First-principles data

With optB88-vdW, we obtain for Mg2SrBaSeS3 (space group #25) an effective mass of electrons of 0.47 mₑ. Calculations on CaSrBa2Te4 (space group #65) with TASK (remark: doubtful) yield an effective mass of electrons of 0.38 mₑ. Calculations on Ag4SrBa3Te6 (space group #8) with PBEsol yield an effective mass of electrons of 0.38 mₑ. With MS1, we obtain for KRb2CsH4 (space group #123) an effective mass of electrons of 0.55 mₑ. Calculations on KBrCl2 (space group R-3m) with HSE06 yield an effective mass of electrons of 1.00 mₑ. Calculations on Cd3MgS2TeSe (space group #8) with PBEsol yield an effective mass of electrons of 0.12 mₑ. Calculations on MoZnN2 (space group #194) with PBEsol (remark: doubtful: the gap is so narrow that the bands may be inverted) yield an effective mass of electrons of 0.50 mₑ. With PBEsol, we obtain for Ba5RaAs3I3 (space group Cm) (remark: doubtful) an effective mass of electrons of 0.42 mₑ. Calculations on Bi2MgSrRb2 (space group #115) with mBJ yield an effective mass of electrons of 0.17 mₑ. Calculations on Al2GaScN4 (space group #65) with PBEsol yield an effective mass of electrons of 0.52 mₑ. Calculations on HfSnO3 (space group #160) with r2SCAN yield an effective mass of electrons of 0.39 mₑ. With PBEsol, we obtain for AuKS2 (space group #127) an effective mass of electrons of 0.66 mₑ. With PBEsol+D3, we obtain for Al2BaGe2O8 (space group #147) an effective mass of electrons of 0.44 mₑ. Calculations on ZnLaPO (space group #166) with mTASK yield an effective mass of electrons of 0.29 mₑ. With PBEsol, we obtain for KLuTe2 (space group R-3m) an effective mass of electrons of 0.42 mₑ. With HSE06+D3(BJ), we obtain for ScYS3 (space group #12) (remark: doubtful) an effective mass of electrons of 0.57 mₑ. Calculations on BaBi2O4 (space group R-3m) with r2SCAN+D4 yield an effective mass of electrons of 1.97 mₑ. With r2SCAN, we obtain for AlSc5N6 (space group #10) (remark: doubtful) an effective mass of electrons of 0.26 mₑ. With r2SCAN, we obtain for MgCdZn2Se3S (space group Cm) an effective mass of electrons of 0.16 mₑ. With LDA, we obtain for Te2P2Se (space group #166) (remark: doubtful: the gap is so narrow that the bands may be inverted) an effective mass of electrons of 0.07 mₑ. With r2SCAN+D3(BJ), we obtain for Al3As3Si3Se2S (space group #157) an effective mass of electrons of 0.49 mₑ. With MVS, we obtain for BiSb3Se4Te2 (space group #160) an effective mass of electrons of 0.17 mₑ. With PBEsol, we obtain for Rb3KBrCl3F4 (space group #38) an effective mass of electrons of 1.29 mₑ. With PBEsol, we obtain for K2SbBr5 (space group C2) (remark: doubtful) an effective mass of electrons of 0.41 mₑ. Calculations on Ta2Ca2BaO8 (space group #160) with PBEsol yield an effective mass of electrons of 0.45 mₑ. With r2SCAN, we obtain for ordered Sc0.2Ga0.8N (space group #87) an effective mass of electrons of 0.30 mₑ. Calculations on Mg2HgCd2S5 (space group #160) with PBEsol yield an effective mass of electrons of 0.14 mₑ. With r2SCAN, we obtain for SnZn2Se4 (space group #111) an effective mass of electrons of 0.15 mₑ. With N12, we obtain for ordered Ga0.2Al0.8N (space group #44) (remark: doubtful) an effective mass of electrons of 0.38 mₑ. Calculations on CdAl4Sb4S (space group R3m) with WC yield an effective mass of electrons of 0.12 mₑ. Calculations on TlCsBr2 (space group #166) with LDA yield an effective mass of electrons of 0.44 mₑ. With PBEsol, we obtain for CdBaO2 (space group #166) an effective mass of electrons of 0.27 mₑ.